Simulation summary

When Nb substituting for Ta in theta-TaN (P-6m2) (25% Nb) is calculated with vdW-DF, the near-Fermi-level density of states (DOS, window half-width ≈ 0.4 eV) is 0.079 states/eV per atom.

When Zr_{Hf} (site 1 of 2) in Hf₂CSe (R3m) (1 in every 14 substituted) is calculated with r2SCAN meta-GGA, the near-Fermi-level density of states (DOS, window half-width ≈ 0.4 eV) is 0.165 states/eV per atom.

We ran r2SCAN+SOC on Na_{Zr} in Zr₆PtPd (Pm3̄) (1 in every 24 substituted) and found that its near-Fermi-level density of states (DOS, window half-width ≈ 0.4 eV) is 1.063 states/eV per atom.

When Sn_{Pt} in CoPt₃ (Pm3̄m) (1 in every 24 substituted) is calculated with r2SCAN meta-GGA, the near-Fermi-level density of states (DOS, window half-width ≈ 0.4 eV) is 0.731 states/eV per atom, the DOS spin polarization near E_F is -21.31 % and the maximum local spin moment is 2.289 Bohr magnetons.

We ran DFT (PBEsol) on neutral Co_{B} in Co₈NiB₂Si₄ (I4̄2m) (30-atom host supercell) and found that its near-Fermi-level density of states (DOS, window half-width ≈ 0.4 eV) is 0.924 states/eV per atom, its DOS spin polarization near E_F is -15.94 %, its total spin moment m_s of the cell is 6.8 Bohr magnetons and its maximum local spin moment is 1.464 Bohr magnetons.

When Ge_{Si} in HfRu₂Si₂ (I4/mmm) (1 in every 10 substituted) is calculated with r2SCAN+SOC, the near-Fermi-level density of states (DOS, window half-width ≈ 0.4 eV) is 0.359 states/eV per atom.

We ran optPBE-vdW on Ba₄In₂O (P2₁/m) and found that its near-Fermi-level density of states (DOS, window half-width ≈ 0.4 eV) is 0.813 states/eV per atom.

When Sn_{Po} in Hg₂PoTe (P4/mmm) (1 in every 8 substituted) is calculated with DFT (PBEsol), the near-Fermi-level density of states (DOS, window half-width ≈ 0.4 eV) is 0.525 states/eV per atom.